Computed values

According to r2SCAN, triclinic AgHf2BO6 [P-1] has a theoretical density of 8.19 g/cc, a decomposition energy ΔEd (compound minus competing phases) of 51 meV per atom and an atomisation energy per atom of 6.79 eV/atom.
At the r2SCAN level, tetragonal Lu2MoO5 [P4/m] shows a theoretical density of 8.69 g/cc, a decomposition energy ΔEd (compound minus competing phases) of 37 meV per atom and an atomisation energy per atom of 6.75 eV/atom.
At the r2SCAN level, tetragonal Ti2Mo3Al5 [I-4] shows a theoretical density of 5.59 g/cc, a decomposition energy ΔEd (compound minus competing phases) of 135 meV per atom, an atomisation energy per atom of 4.67 eV/atom and a D(EF) of 0.72 per eV per atom.
At the r2SCAN level, orthorhombic MnFe3Al8 [C222] shows a theoretical density of 4.54 g/cc, a decomposition energy ΔEd (compound minus competing phases) of 56 meV per atom, an atomisation energy per atom of 4.03 eV/atom and a D(EF) of 0.20 per eV per atom.
At the r²SCAN+rVV10 level, CrHfO5 [C2] shows a theoretical density of 5.78 g/cc, a decomposition energy ΔEd (compound minus competing phases) of 41 meV per atom and an atomisation energy per atom of 6.11 eV/atom.
At the r2SCAN level, tetragonal CuZr2O5 [I4/m] shows a theoretical density of 6.18 g/cc, a decomposition energy ΔEd (compound minus competing phases) of 156 meV per atom and an atomisation energy per atom of 6.53 eV/atom.
According to r²SCAN+rVV10, tetragonal TiP2 [P4/nmm] has a theoretical density of 4.29 g/cc, an atomisation energy per atom of 4.88 eV/atom and a D(EF) of 0.40 per eV per atom. When TiP2 (phase not stated) is measured, the density is 4.272 g/cm³ (X-ray).
At the r²SCAN+rVV10 level, monoclinic LaAl3Te6 [C2/m] shows a theoretical density of 4.97 g/cc and an atomisation energy per atom of 3.89 eV/atom.
At the r²SCAN+U level, monoclinic HfMoO4 [P21/c] shows a theoretical density of 7.83 g/cc and a decomposition energy ΔEd (compound minus competing phases) of 44 meV per atom.
According to r2SCAN, monoclinic Ba3IrO6 [C2/m] has a theoretical density of 6.91 g/cc, a decomposition energy ΔEd (compound minus competing phases) of -8 meV per atom and an atomisation energy per atom of 5.24 eV/atom.
At the r2SCAN level, orthorhombic La5Al11 [Imm2] shows a theoretical density of 4.02 g/cc, an atomisation energy per atom of 4.14 eV/atom and a D(EF) of 0.467 per eV per atom.
According to r2SCAN, tetragonal V5Fe10Ga4Si [I4/m] has a theoretical density of 7.80 g/cc, a decomposition energy ΔEd (compound minus competing phases) of 24 meV per atom, an atomisation energy per atom of 4.50 eV/atom and a D(EF) of 0.39 per eV per atom.
According to r2SCAN, tetragonal Ta3Mo4C3 [I4/mmm] (spin-paired calculation) has a theoretical density of 12.28 g/cc, an atomisation energy per atom of 7.36 eV/atom and a D(EF) of 0.257 per eV per atom.
At the r2SCAN level, triclinic Nb2SiO5 [P-1] shows a theoretical density of 5.16 g/cc, a decomposition energy ΔEd (compound minus competing phases) of 14 meV per atom and an atomisation energy per atom of 6.70 eV/atom.
At the r²SCAN+rVV10 level, monoclinic Zn2P2S6 [C2/m] shows a theoretical density of 3.23 g/cc, a decomposition energy ΔEd (compound minus competing phases) of -3 meV per atom and an atomisation energy per atom of 3.42 eV/atom. Measurements on Zn2P2S6 (C2/m) find a density of 3.18 g/cm³ (monoclinic).
At the r²SCAN+rVV10 level, orthorhombic AgRuO(PO4) [Pnma] shows a theoretical density of 5.59 g/cc, a decomposition energy ΔEd (compound minus competing phases) of 84 meV per atom and an atomisation energy per atom of 4.92 eV/atom.
At the r2SCAN level, orthorhombic ZnGeO2 [Pca21] shows a theoretical density of 4.93 g/cc, a decomposition energy ΔEd (compound minus competing phases) of 40 meV per atom and an atomisation energy per atom of 4.25 eV/atom.
According to r²SCAN+rVV10, trigonal Y6Sc3C2N6 [P-31m] has a theoretical density of 5.12 g/cc, a decomposition energy ΔEd (compound minus competing phases) of 98 meV per atom, an atomisation energy per atom of 6.42 eV/atom and a D(EF) of 0.05 per eV per atom.
At the r2SCAN level, Al2C [P21/m] shows a theoretical density of 2.84 g/cc, a decomposition energy ΔEd (compound minus competing phases) of 49 meV per atom, an atomisation energy per atom of 5.06 eV/atom and a D(EF) of 0.09 per eV per atom.
At the r2SCAN level, tetragonal Cu5AlTe4 [P-42m] shows a theoretical density of 6.32 g/cc, an atomisation energy per atom of 3.27 eV/atom and a D(EF) of 0.072 per eV per atom.
According to r2SCAN, trigonal Cu2ZnGe2 [P-3m1] has a theoretical density of 6.71 g/cc, a decomposition energy ΔEd (compound minus competing phases) of 34 meV per atom, an atomisation energy per atom of 3.42 eV/atom and a D(EF) of 0.18 per eV per atom.
According to r2SCAN, tetragonal Ti6C2N [P42/mnm] has a theoretical density of 4.68 g/cc, a decomposition energy ΔEd (compound minus competing phases) of 4 meV per atom, an atomisation energy per atom of 6.33 eV/atom and a D(EF) of 0.57 per eV per atom.
At the r²SCAN+rVV10 level, CO2 [P42/mnm] shows a theoretical density of 1.81 g/cc, a decomposition energy ΔEd (compound minus competing phases) of 9 meV per atom and an atomisation energy per atom of 5.84 eV/atom. As measured, CO2 (solid, Pa-3) has a density of 1.56 g/cm³ (solid).
At the r2SCAN level, orthorhombic Ga2Ge [Cmcm] shows a theoretical density of 5.82 g/cc, a decomposition energy ΔEd (compound minus competing phases) of 57 meV per atom, an atomisation energy per atom of 3.13 eV/atom and a D(EF) of 0.10 per eV per atom.
According to r2SCAN, triclinic Ga5TiO4 [P-1] has a theoretical density of 5.76 g/cc, a decomposition energy ΔEd (compound minus competing phases) of 120 meV per atom, an atomisation energy per atom of 4.61 eV/atom and a D(EF) of 0.16 per eV per atom.
According to r2SCAN, Sr2CaH6 [Pnma] has a theoretical density of 2.97 g/cc, a decomposition energy ΔEd (compound minus competing phases) of 9 meV per atom and an atomisation energy per atom of 2.84 eV/atom.
At the r2SCAN level, LaYCrO6 [P-1] shows a theoretical density of 5.21 g/cc, a decomposition energy ΔEd (compound minus competing phases) of 5 meV per atom and an atomisation energy per atom of 6.19 eV/atom.
According to r²SCAN+U, Sr2MnZrO6 [Fm-3m] has a theoretical density of 5.58 g/cc.
At the r2SCAN level, cubic Zr2MnRu [Fm-3m] shows a theoretical density of 7.89 g/cc, a decomposition energy ΔEd (compound minus competing phases) of 127 meV per atom, an atomisation energy per atom of 5.52 eV/atom and a D(EF) of 0.94 per eV per atom.
According to r2SCAN, cubic WMn3C [Pm-3m] has a theoretical density of 10.87 g/cc, a decomposition energy ΔEd (compound minus competing phases) of 259 meV per atom, an atomisation energy per atom of 4.87 eV/atom and a D(EF) of 0.43 per eV per atom.
According to r²SCAN+rVV10, Te-I has a theoretical density of 6.19 g/cc, a decomposition energy ΔEd (compound minus competing phases) of -2 meV per atom and an atomisation energy per atom of 2.51 eV/atom. Experimentally, it has a density of 6.25 g/cm³ (metallic, 293 K) and a cohesive energy of 46 kcal/mol (heat of sublimation).
According to r2SCAN, triclinic InTaO [P1] has a theoretical density of 9.99 g/cc, an atomisation energy per atom of 5.82 eV/atom and a D(EF) of 0.32 per eV per atom.